When an O atom (neighbours Ga at 1.81 Å (which has 4 O), Ga at 1.85 Å (3 O), Zn at 1.99 Å (4 O); 3.6 Å from the defect) at an O vacancy holding one H (charge 0; as H on metal; the missing O was bonded to 2 Ga and 1 Zn; nearest metals Ga at 1.7 Å, Ga at 1.9 Å, Zn at 2.0 Å, Zn at 3.1 Å and Ga at 3.3 Å) in a-GaZnO (Ga:Zn = 2:1) is calculated with r²SCAN (remark: a learned potential made the glass; it may ionize in a larger cell; this form is never the stable one in HSE06), the s-projected atomic spin population (PAW sphere) is 0.011 electrons and the α minus β p-electron population in the atom's PAW sphere is 0.037 electrons.
When a Ga atom (neighbours O at 1.88, 1.95 and 1.98 Å; nearest metal Ga at 3.16 Å; 1.7 Å from the defect) with the most spin in its sphere at an O vacancy holding one H (charge 0; as H on metal; the missing O was bonded to 3 Ga; nearest metals Ga at 1.7 Å, Ga at 2.5 Å, Ga at 2.7 Å, Ga at 3.2 Å and Ga at 3.7 Å) in amorphous-phase Ga₂O₃ is calculated with HSE06 on r²SCAN geometries (remark: a learned potential made the glass; this form is never the stable one in HSE06), the s-projected atomic spin population (PAW sphere) is 0.252 electrons, the α minus β p-electron population in the atom's PAW sphere is 0.124 electrons and the d contribution to the atomic spin moment inside the PAW sphere is 0.004 electrons.
We ran HSE06 on r²SCAN geometries on a Zn atom (neighbours O at 1.89, 1.95, 1.97 and 2.00 Å; nearest metal Ga at 3.10 Å; 3.9 Å from the defect) at an O vacancy holding one H (charge 0; as H on metal; the missing O was bonded to 4 Zn; nearest metals Zn at 1.8 Å, Zn at 2.2 Å, Zn at 2.8 Å, Zn at 2.9 Å and In at 3.4 Å) in amorphous indium gallium zinc oxide with an atomic ratio of In:Ga:Zn = 1:3:6 (remark: a learned potential made the glass; it may ionize in a larger cell; this form is never the stable one in HSE06) and found that its s-projected atomic spin population (PAW sphere) is 0.003 electrons, its α minus β p-electron population in the atom's PAW sphere is 0.003 electrons and its d contribution to the atomic spin moment inside the PAW sphere is 0.001 electrons.
We ran LAK on r²SCAN geometries on an In atom (neighbours O at 2.13, 2.15, 2.16, 2.17, 2.18 and 2.42 Å; nearest metal Ga at 2.86 Å; 5.12 Å from the defect) at an O vacancy with one H 3.4 Å away (charge 0; as H on metal; the missing O was bonded to 1 Ga and 3 Zn; the metals nearest to the vacant site are Zn at 1.7 Å, Ga at 1.8 Å, Zn at 2.0 Å, In at 3.2 Å and Ga at 3.5 Å) in amorphous indium gallium zinc oxide with an atomic ratio of In:Ga:Zn = 3:2:1 (remark: a learned potential made the glass; this form is never the stable one in HSE06) and found that its s-projected atomic spin population (PAW sphere) is 0.002 electrons, its α minus β p-electron population in the atom's PAW sphere is 0.003 electrons and its d contribution to the atomic spin moment inside the PAW sphere is 0.002 electrons.
When an H atom (neighbours Ga at 1.63 Å (which has 2 O), In at 2.14 Å (5 O), In at 2.43 Å (5 O); nearest O at 2.57 and 2.63 Å) at an O vacancy holding one H (charge 0; as H on metal; the missing O was bonded to 3 In and 1 Ga; nearest metals Ga at 1.7 Å, In at 2.2 Å, In at 2.7 Å, In at 2.8 Å and Ga at 3.5 Å) in a-InGaO (In:Ga = 1:1) is calculated with r²SCAN (remark: a learned potential made the glass; this form is never the stable one in HSE06), the s-projected atomic spin population (PAW sphere) is 0.034 electrons.
When a Zn atom (neighbours O at 1.85, 1.86 and 2.00 Å; nearest metal Zn at 2.87 Å; 4.52 Å from the defect) at an O vacancy holding one H (charge 0; as H on metal; the missing O was bonded to 1 Ga and 2 Zn; nearest metals Zn at 1.7 Å, Ga at 1.9 Å, Zn at 2.3 Å, Zn at 3.2 Å and Zn at 3.4 Å) in amorphous Ga-Zn oxide (Ga:Zn = 1:2) is calculated with r²SCAN (remark: a learned potential made the glass; it may ionize in a larger cell; this form is never the stable one in HSE06), the s-projected atomic spin population (PAW sphere) is 0.005 electrons, the α minus β p-electron population in the atom's PAW sphere is 0.002 electrons and the d contribution to the atomic spin moment inside the PAW sphere is 0.000 electrons.
When a Zn atom (neighbours O at 1.87 and 1.91 Å; nearest metal In at 2.91 Å; 1.84 Å from the defect) at an O vacancy with one H 3.8 Å away (charge 0; as H on metal; the missing O was bonded to 1 In and 2 Zn; the metals nearest to the vacant site are Zn at 1.8 Å, In at 1.9 Å, Zn at 2.1 Å, Zn at 2.5 Å and Zn at 3.2 Å) in a-InGaZnO₄ at a low density of 5.24 g/cm³ is calculated with LAK on r²SCAN geometries (remark: a learned potential made the glass; this form is never the stable one in HSE06), the s-projected atomic spin population (PAW sphere) is 0.046 electrons, the α minus β p-electron population in the atom's PAW sphere is 0.049 electrons and the d contribution to the atomic spin moment inside the PAW sphere is 0.008 electrons.
We ran HSE06 on r²SCAN geometries on an In atom (neighbours O at 2.14, 2.15, 2.21, 2.26, 2.27 and 2.31 Å; nearest metal Ga at 3.21 Å; 4.72 Å from the defect) at an O vacancy holding one H (charge 0; as H on metal; the missing O was bonded to 3 In; nearest metals In at 2.0 Å, In at 2.1 Å, In at 2.1 Å, Ga at 3.5 Å and In at 3.8 Å) in amorphous indium gallium zinc oxide with an atomic ratio of In:Ga:Zn = 3:1:1 (remark: a learned potential made the glass; it may ionize in a larger cell; this form is never the stable one in HSE06) and found that its s-projected atomic spin population (PAW sphere) is 0.004 electrons, its α minus β p-electron population in the atom's PAW sphere is 0.002 electrons and its d contribution to the atomic spin moment inside the PAW sphere is 0.001 electrons.
We ran LAK on r²SCAN geometries on an H atom (neighbours In at 1.86 Å (which has 5 O), In at 1.93 Å (5 O); nearest O at 2.47 and 2.51 Å) at an O vacancy with one H 3.3 Å away (charge 0; as H on metal; the missing O was bonded to 3 In; the metals nearest to the vacant site are In at 1.6 Å, In at 2.1 Å, In at 2.4 Å, In at 3.1 Å and In at 3.8 Å) in amorphous-phase In₂O₃ (remark: a learned potential made the glass; this form is never the stable one in HSE06) and found that its s-projected atomic spin population (PAW sphere) is 0.003 electrons.
When an O atom (neighbours In at 2.09 Å (which has 5 O), In at 2.13 Å (4 O), In at 2.14 Å (5 O), In at 2.43 Å (7 O); 2.78 Å from the defect) at an O vacancy (charge +1; the missing O was bonded to 2 In and 1 Ga; nearest metals In at 1.8 Å, In at 2.2 Å, Ga at 2.8 Å, In at 3.2 Å and In at 3.5 Å) in amorphous indium gallium zinc oxide with an atomic ratio of In:Ga:Zn = 10:1:1 is calculated with HSE06 on r²SCAN geometries (remark: a learned potential made the glass; it may ionize in a larger cell; this form is never the stable one in HSE06), the s-projected atomic spin population (PAW sphere) is 0.008 electrons and the α minus β p-electron population in the atom's PAW sphere is 0.062 electrons.
When a Ga atom (neighbours O at 1.80, 1.93 and 1.97 Å; nearest metal Ga at 2.90 Å; 1.71 Å from the defect) with the most spin in its sphere at an O vacancy with one H 2.4 Å away (charge 0; as H on metal; the missing O was bonded to 2 In and 1 Ga; the metals nearest to the vacant site are Ga at 1.7 Å, In at 2.0 Å, In at 2.6 Å, In at 3.1 Å and Ga at 3.5 Å) in a-InGaO (In:Ga = 1:2) is calculated with LAK on r²SCAN geometries (remark: a learned potential made the glass; this form is never the stable one in HSE06), the s-projected atomic spin population (PAW sphere) is 0.175 electrons, the α minus β p-electron population in the atom's PAW sphere is 0.126 electrons and the d contribution to the atomic spin moment inside the PAW sphere is -0.001 electrons.
When an O atom (neighbours Ga at 1.78 Å (which has 3 O), In at 2.05 Å (5 O), In at 2.14 Å (6 O); 3.09 Å from the defect) at an O vacancy (charge +1; the missing O was bonded to 3 Ga; nearest metals Ga at 1.9 Å, Ga at 2.0 Å, Ga at 2.4 Å, Ga at 2.9 Å and In at 3.7 Å) in amorphous In-Ga oxide (In:Ga = 1:5) is calculated with HSE06 on r²SCAN geometries (remark: a learned potential made the glass; this form is never the stable one in HSE06), the s-projected atomic spin population (PAW sphere) is 0.003 electrons and the α minus β p-electron population in the atom's PAW sphere is 0.039 electrons.
We ran r²SCAN on an O atom (neighbours Zn at 1.93 Å (which has 4 O), Zn at 1.96 Å (3 O), Zn at 2.03 Å (4 O), Zn at 2.05 Å (4 O); 3.23 Å from the defect) at an O vacancy holding one H (charge 0; as H on metal; the missing O was bonded to 4 Zn; nearest metals Zn at 1.9 Å, Zn at 1.9 Å, Zn at 2.2 Å, Zn at 2.7 Å and Zn at 2.9 Å) in a-GaZnO (Ga:Zn = 1:5) (remark: a learned potential made the glass; it may ionize in a larger cell; this form is never the stable one in HSE06) and found that its s-projected atomic spin population (PAW sphere) is 0.005 electrons and its α minus β p-electron population in the atom's PAW sphere is 0.037 electrons.
We ran HSE06 on r²SCAN geometries on an O atom (neighbours Zn at 1.97 Å (which has 4 O), In at 2.09 Å (3 O), In at 2.31 Å (6 O), In at 2.40 Å (5 O); 3.37 Å from the defect) at an O vacancy with one H 2.7 Å away (charge 0; as H on metal; the missing O was bonded to 3 In; the metals nearest to the vacant site are In at 1.7 Å, Zn at 2.4 Å, In at 2.5 Å, Zn at 2.5 Å and Zn at 3.2 Å) in a-InZnO (In:Zn = 2:1) (remark: a learned potential made the glass; the structure isn't a minimum in HSE06; it may ionize in a larger cell; this form is never the stable one in HSE06) and found that its s-projected atomic spin population (PAW sphere) is 0.003 electrons and its α minus β p-electron population in the atom's PAW sphere is 0.064 electrons.
When an H atom (neighbours Zn at 1.63 Å (which has 3 O), Zn at 1.77 Å (4 O); nearest O at 2.71 and 2.71 Å) at an O vacancy holding one H (charge 0; as H on metal; the missing O was bonded to 2 In and 2 Zn; nearest metals Zn at 2.0 Å, In at 2.1 Å, In at 2.1 Å, Zn at 3.2 Å and Zn at 3.5 Å) in amorphous In-Ga-Zn oxide (In:Ga:Zn = 5:1:3) is calculated with LAK on r²SCAN geometries (remark: a learned potential made the glass; it may ionize in a larger cell; this form is never the stable one in HSE06), the s-projected atomic spin population (PAW sphere) is 0.016 electrons.
When an In atom (neighbours O at 2.13, 2.16, 2.21, 2.22, 2.25 and 2.29 Å; nearest metal Zn at 3.09 Å; 4.9 Å from the defect) at an O vacancy with one H 2.3 Å away (charge 0; as H on metal; the missing O was bonded to 3 In; the metals nearest to the vacant site are In at 1.9 Å, In at 2.1 Å, In at 2.2 Å, In at 2.9 Å and In at 3.3 Å) in a-InZnO (In:Zn = 5:1) is calculated with r²SCAN (remark: a learned potential made the glass; it may ionize in a larger cell; this form is never the stable one in HSE06), the s-projected atomic spin population (PAW sphere) is 0.003 electrons, the α minus β p-electron population in the atom's PAW sphere is 0.002 electrons and the d contribution to the atomic spin moment inside the PAW sphere is 0.001 electrons.
When a Ga atom (neighbours O at 1.85, 1.86 and 1.88 Å; nearest metal Ga at 3.09 Å; 1.72 Å from the defect) with the most spin in its sphere at an O vacancy with one H 2.2 Å away (charge 0; as H on metal; the missing O was bonded to 2 In and 1 Ga; the metals nearest to the vacant site are Ga at 1.7 Å, In at 2.0 Å, In at 2.4 Å, Ga at 3.4 Å and Zn at 3.5 Å) in amorphous indium gallium zinc oxide with an atomic ratio of In:Ga:Zn = 3:1:2 is calculated with r²SCAN (remark: a learned potential made the glass; this form is never the stable one in HSE06), the s-projected atomic spin population (PAW sphere) is 0.117 electrons, the α minus β p-electron population in the atom's PAW sphere is 0.112 electrons and the d contribution to the atomic spin moment inside the PAW sphere is 0.004 electrons.
We ran LAK on r²SCAN geometries on a Ga atom (neighbours O at 1.89, 1.96 and 2.20 Å; H at 1.79 Å; nearest metal Ga at 2.83 Å; 1.79 Å from the defect) with the most spin in its sphere at an O vacancy holding one H (charge 0; as H on metal; the missing O was bonded to 1 In, 1 Ga and 1 Zn; nearest metals In at 2.0 Å, Zn at 2.2 Å, Ga at 2.4 Å, Zn at 3.1 Å and Zn at 3.2 Å) in amorphous indium gallium zinc oxide with an atomic ratio of In:Ga:Zn = 1:1:2 (remark: a learned potential made the glass; it may ionize in a larger cell; this form is never the stable one in HSE06) and found that its s-projected atomic spin population (PAW sphere) is 0.185 electrons, its α minus β p-electron population in the atom's PAW sphere is 0.084 electrons and its d contribution to the atomic spin moment inside the PAW sphere is -0.004 electrons.
When a Zn atom (neighbours O at 1.92, 1.98, 2.05 and 2.17 Å; nearest metal Ga at 2.82 Å; 2.34 Å from the defect) at an O vacancy with one H 2.5 Å away (charge 0; as H on metal; the missing O was bonded to 1 Ga and 2 Zn; the metals nearest to the vacant site are Ga at 1.6 Å, Zn at 1.7 Å, Zn at 2.3 Å, Ga at 3.2 Å and Ga at 3.4 Å) in a-GaZnO (Ga:Zn = 1:1) is calculated with HSE06 on r²SCAN geometries (remark: a learned potential made the glass; this form is never the stable one in HSE06), the s-projected atomic spin population (PAW sphere) is -0.001 electrons, the α minus β p-electron population in the atom's PAW sphere is 0.001 electrons and the d contribution to the atomic spin moment inside the PAW sphere is 0.003 electrons.
When an O atom (neighbours Zn at 1.98 Å (which has 2 O), Zn at 2.04 Å (4 O), Zn at 2.16 Å (4 O), In at 2.22 Å (5 O), Zn at 2.28 Å (4 O); 3.1 Å from the defect) at an O vacancy holding one H (charge 0; as H on metal; the missing O was bonded to 1 In and 3 Zn; nearest metals Zn at 1.7 Å, Zn at 2.0 Å, Zn at 2.2 Å, In at 2.7 Å and Zn at 3.2 Å) in a-InZnO (In:Zn = 1:5) is calculated with r²SCAN (remark: a learned potential made the glass), the s-projected atomic spin population (PAW sphere) is 0.006 electrons and the α minus β p-electron population in the atom's PAW sphere is 0.056 electrons.
When a Ga atom (neighbours O at 1.79, 1.83, 1.87 and 1.89 Å; nearest metal Ga at 3.05 Å; 4.66 Å from the defect) at an O vacancy holding one H (charge 0; as H on metal; the missing O was bonded to 3 Ga; nearest metals Ga at 1.6 Å, Ga at 1.7 Å, Ga at 2.3 Å, Ga at 3.3 Å and Ga at 3.4 Å) in a-GaZnO (Ga:Zn = 5:1) is calculated with r²SCAN (remark: a learned potential made the glass; this form is never the stable one in HSE06), the s-projected atomic spin population (PAW sphere) is 0.003 electrons, the α minus β p-electron population in the atom's PAW sphere is 0.002 electrons and the d contribution to the atomic spin moment inside the PAW sphere is 0.000 electrons.
When a Ga atom (neighbours O at 1.85, 1.87 and 1.89 Å; nearest metal Zn at 2.87 Å; 1.76 Å from the defect) with the most spin in its sphere at an O vacancy with one H 2.5 Å away (charge 0; as H on metal; the missing O was bonded to 1 In, 1 Ga and 2 Zn; the metals nearest to the vacant site are Ga at 1.8 Å, Zn at 2.1 Å, In at 2.4 Å, Zn at 2.5 Å and Ga at 3.3 Å) in amorphous indium gallium zinc oxide with an atomic ratio of In:Ga:Zn = 1:1:4 is calculated with LAK on r²SCAN geometries (remark: a learned potential made the glass; this form is never the stable one in HSE06), the s-projected atomic spin population (PAW sphere) is 0.093 electrons, the α minus β p-electron population in the atom's PAW sphere is 0.104 electrons and the d contribution to the atomic spin moment inside the PAW sphere is 0.006 electrons.
We ran LAK on r²SCAN geometries on an O atom (neighbours Ga at 1.83 Å (which has 4 O), Ga at 1.84 Å (3 O), In at 2.15 Å (5 O); 2.96 Å from the defect) at an O vacancy holding one H (charge 0; as H on metal; the missing O was bonded to 1 In and 2 Ga; nearest metals Ga at 1.7 Å, Ga at 1.9 Å, In at 2.4 Å, Ga at 3.4 Å and Zn at 3.5 Å) in amorphous indium gallium zinc oxide with an atomic ratio of In:Ga:Zn = 1:4:1 (remark: a learned potential made the glass; it may ionize in a larger cell; this form is never the stable one in HSE06) and found that its s-projected atomic spin population (PAW sphere) is 0.007 electrons and its α minus β p-electron population in the atom's PAW sphere is 0.045 electrons.
We ran LAK on r²SCAN geometries on a Ga atom (neighbours O at 1.84, 1.88, 1.88 and 1.93 Å; nearest metal Ga at 2.85 Å; 2.32 Å from the defect) at an O vacancy holding one H (charge 0; as H on metal; the missing O was bonded to 1 In and 2 Ga; nearest metals Ga at 1.8 Å, Ga at 2.3 Å, Ga at 3.1 Å, In at 3.4 Å and Ga at 3.5 Å) in amorphous In-Ga-Zn oxide (In:Ga:Zn = 1:2:1) (remark: a learned potential made the glass; this form is never the stable one in HSE06) and found that its s-projected atomic spin population (PAW sphere) is 0.003 electrons, its α minus β p-electron population in the atom's PAW sphere is 0.002 electrons and its d contribution to the atomic spin moment inside the PAW sphere is 0.001 electrons.